DFT results

| Compound | Symmetry | Theory | Result | expt. |
|---|---|---|---|---|
| RuRh3 | I4/mmm | PET-OMAD-S (machine-learned potential) | elastic stiffness constant C<sub>44</sub> 211.4 GPa; ν (Hill average) 0.233; polycrystalline longitudinal elastic wave velocity v<sub>l</sub> 6.516 km s⁻¹; polycrystalline shear wave velocity 3.845 km s⁻¹; θ<sub>D</sub> from elastic constants 533.6 K | Rh0.75Ru0.25 (alloy, Fm-3m): Debye temperature = 396.9 K (calorimetric, from 1.4 to 4.2 K data, low-temperature specific heat) |
| CoIrLaO<sub>6</sub> | P312, #149 | CHGNet 0.3.0 (machine-learned potential) | elastic stiffness constant C<sub>44</sub> 23.12 GPa; ν (Hill average) 0.370; polycrystalline longitudinal elastic wave velocity v<sub>l</sub> 4.071 km s⁻¹; polycrystalline shear wave velocity 1.847 km s⁻¹; θ<sub>D</sub> from elastic constants 263.4 K | - |
| Fe2PtPd | P4/mmm | EAM (force field) | elastic stiffness constant C<sub>44</sub> 87.13 GPa; ν (Hill average) 0.366; polycrystalline longitudinal elastic wave velocity v<sub>l</sub> 4.508 km s⁻¹; polycrystalline shear wave velocity 2.073 km s⁻¹; θ<sub>D</sub> from elastic constants 295.1 K | - |
| AlFe<sub>3</sub>Si<sub>2</sub> | P4/mmm, #123 | MACE-MPA-0 (machine-learned potential) | elastic stiffness constant C<sub>44</sub> 155.3 GPa; ν (Hill average) 0.276; polycrystalline longitudinal elastic wave velocity v<sub>l</sub> 8.392 km s⁻¹; polycrystalline shear wave velocity 4.666 km s⁻¹; θ<sub>D</sub> from elastic constants 703.8 K | - |
| InAu<sub>4</sub>Sc<sub>2</sub>Mg | R-3m, #166 | PET-OMAD-S (machine-learned potential) | elastic stiffness constant C<sub>44</sub> 30.60 GPa; ν (Hill average) 0.352; polycrystalline longitudinal elastic wave velocity v<sub>l</sub> 3.627 km s⁻¹; polycrystalline shear wave velocity 1.734 km s⁻¹; θ<sub>D</sub> from elastic constants 220.4 K | - |
| ZnFe<sub>4</sub>Hf<sub>5</sub> | P4/mmm, #123 | PET-OMat-S (machine-learned potential) | elastic stiffness constant C<sub>44</sub> 60.71 GPa; ν (Hill average) 0.294; polycrystalline longitudinal elastic wave velocity v<sub>l</sub> 4.373 km s⁻¹; polycrystalline shear wave velocity 2.362 km s⁻¹; θ<sub>D</sub> from elastic constants 311.9 K | - |
| EuHCl | P4/nmm, #129 | vdW-DF2 | elastic stiffness constant C<sub>44</sub> 26.33 GPa; largest single-site spin moment (m<sub>max</sub>) 6.651 μ_B; ν (Hill average) 0.259; polycrystalline longitudinal elastic wave velocity v<sub>l</sub> 3.776 km s⁻¹; polycrystalline shear wave velocity 2.152 km s⁻¹; θ<sub>D</sub> from elastic constants 263.0 K | - |
| Mn4CoTe6 | R-3 | PET-OMat-S (machine-learned potential) | elastic stiffness constant C<sub>44</sub> 29.29 GPa; maximum phonon frequency at Γ (simulation cell) 179.0 cm^-1; ΔH<sub>mix</sub> relative to Co<sub>5</sub>Te<sub>6</sub> (R-3) and Mn<sub>5</sub>Te<sub>6</sub> (R-3) 19.09 meV per atom; ν (Hill average) 0.226; polycrystalline longitudinal elastic wave velocity v<sub>l</sub> 3.061 km s⁻¹; polycrystalline shear wave velocity 1.821 km s⁻¹ | - |
| ordered CdS<sub>0.8</sub>Se<sub>0.2</sub> | I-4, #82 | PET-MAD-S 1.6 (machine-learned potential) | elastic stiffness constant C<sub>44</sub> 22.74 GPa; ν (Hill average) 0.384; polycrystalline longitudinal elastic wave velocity v<sub>l</sub> 3.979 km s⁻¹; polycrystalline shear wave velocity 1.726 km s⁻¹; θ<sub>D</sub> from elastic constants 195.8 K | - |
| CoNi2Cu | I4/mmm | EAM (force field) | elastic stiffness constant C<sub>44</sub> 112.3 GPa; ν (Hill average) 0.304; polycrystalline longitudinal elastic wave velocity v<sub>l</sub> 5.491 km s⁻¹; polycrystalline shear wave velocity 2.912 km s⁻¹; θ<sub>D</sub> from elastic constants 433.5 K | - |
| Pt3Pd2Cu | P-3m1 | EAM (force field) | elastic stiffness constant C<sub>44</sub> 52.90 GPa; ν (Hill average) 0.382; polycrystalline longitudinal elastic wave velocity v<sub>l</sub> 4.383 km s⁻¹; polycrystalline shear wave velocity 1.917 km s⁻¹; θ<sub>D</sub> from elastic constants 266.4 K | - |
| Mg7Sn | I4/mmm | MACE-MPA-0 (machine-learned potential) | elastic stiffness constant C<sub>44</sub> 17.56 GPa; ν (Hill average) 0.322; polycrystalline longitudinal elastic wave velocity v<sub>l</sub> 4.789 km s⁻¹; polycrystalline shear wave velocity 2.454 km s⁻¹; θ<sub>D</sub> from elastic constants 287.9 K | - |
| BaLa2Co | R-3m | PET-OMat-S (machine-learned potential) | elastic stiffness constant C<sub>44</sub> 5.52 GPa; ν (Hill average) 0.309; polycrystalline longitudinal elastic wave velocity v<sub>l</sub> 2.305 km s⁻¹; polycrystalline shear wave velocity 1.211 km s⁻¹; θ<sub>D</sub> from elastic constants 120.3 K | - |
| V<sub>2</sub>Ta<sub>2</sub>CN<sub>3</sub> | P3m1, #156 | PET-OMat-S (machine-learned potential) | elastic stiffness constant C<sub>44</sub> 36.48 GPa; ν (Hill average) 0.405; polycrystalline longitudinal elastic wave velocity v<sub>l</sub> 5.494 km s⁻¹; polycrystalline shear wave velocity 2.197 km s⁻¹; θ<sub>D</sub> from elastic constants 320.7 K | - |
| Ag<sub>2</sub>PdSc<sub>3</sub> | P4/mmm, #123 | PET-OMat-S (machine-learned potential) | elastic stiffness constant C<sub>44</sub> 42.77 GPa; ν (Hill average) 0.356; polycrystalline longitudinal elastic wave velocity v<sub>l</sub> 4.364 km s⁻¹; polycrystalline shear wave velocity 2.065 km s⁻¹; θ<sub>D</sub> from elastic constants 256.4 K | - |
| ordered Ba<sub>0.5</sub>Ca<sub>0.5</sub>As | P-6m2, #187 | PET-OMat-S+D3(BJ) (machine-learned potential) | elastic stiffness constant C<sub>44</sub> 26.47 GPa; ν (Hill average) 0.294; polycrystalline longitudinal elastic wave velocity v<sub>l</sub> 3.836 km s⁻¹; polycrystalline shear wave velocity 2.072 km s⁻¹; θ<sub>D</sub> from elastic constants 219.6 K | - |
| NbTa2KRb2O9 | P3m1 | r²SCAN | elastic stiffness constant C<sub>44</sub> 28.72 GPa; maximum phonon frequency at Γ (simulation cell) 871.7 cm^-1; ΔH<sub>mix</sub> relative to Rb<sub>2</sub>KNb<sub>3</sub>O<sub>9</sub> (P3m1) and Rb<sub>2</sub>KTa<sub>3</sub>O<sub>9</sub> (P3m1) 2.595 meV per atom; ν (Hill average) 0.383; polycrystalline longitudinal elastic wave velocity v<sub>l</sub> 5.036 km s⁻¹; polycrystalline shear wave velocity 2.190 km s⁻¹ | - |
| RbGaBiH | P3m1 | PET-MAD-S 1.6+D3(BJ) (machine-learned potential) | elastic stiffness constant C<sub>44</sub> 17.30 GPa; ν (Hill average) 0.212 | - |
| NiZnAs | P4/nmm | SevenNet-l3i5 (machine-learned potential) | elastic stiffness constant C<sub>44</sub> 22.66 GPa; ν (Hill average) 0.413; polycrystalline longitudinal elastic wave velocity v<sub>l</sub> 4.007 km s⁻¹; polycrystalline shear wave velocity 1.546 km s⁻¹; θ<sub>D</sub> from elastic constants 212.7 K | - |
| SnSrTeO<sub>6</sub> | P312, #149 | MACE-MPA-0+D3(BJ) (machine-learned potential) | elastic stiffness constant C<sub>44</sub> 35.72 GPa; ν (Hill average) 0.291; polycrystalline longitudinal elastic wave velocity v<sub>l</sub> 5.241 km s⁻¹; polycrystalline shear wave velocity 2.848 km s⁻¹; θ<sub>D</sub> from elastic constants 384.5 K | - |
| Ga<sub>2</sub>ZnHf | P4/mmm, #123 | PET-OMat-S (machine-learned potential) | elastic stiffness constant C<sub>44</sub> 50.98 GPa; ν (Hill average) 0.269; polycrystalline longitudinal elastic wave velocity v<sub>l</sub> 4.233 km s⁻¹; polycrystalline shear wave velocity 2.381 km s⁻¹; θ<sub>D</sub> from elastic constants 308.4 K | - |
| HfMnSb<sub>2</sub> | P-3m1, #164 | PET-OMat-S (machine-learned potential) | elastic stiffness constant C<sub>44</sub> 80.52 GPa; ν (Hill average) 0.280; polycrystalline longitudinal elastic wave velocity v<sub>l</sub> 3.849 km s⁻¹; polycrystalline shear wave velocity 2.129 km s⁻¹; θ<sub>D</sub> from elastic constants 250.8 K | - |
| FeGaAl | I4mm | GGA-PBEsol | elastic stiffness constant C<sub>44</sub> 153.2 GPa; ν (Hill average) 0.238; polycrystalline longitudinal elastic wave velocity v<sub>l</sub> 6.594 km s⁻¹; polycrystalline shear wave velocity 3.868 km s⁻¹; θ<sub>D</sub> from elastic constants 550.2 K | - |
| CsCaInBr6 | P312 | PET-OMat-S (machine-learned potential) | elastic stiffness constant C<sub>44</sub> 4.22 GPa; ν (Hill average) 0.325; polycrystalline longitudinal elastic wave velocity v<sub>l</sub> 2.160 km s⁻¹; polycrystalline shear wave velocity 1.100 km s⁻¹; θ<sub>D</sub> from elastic constants 105.1 K | - |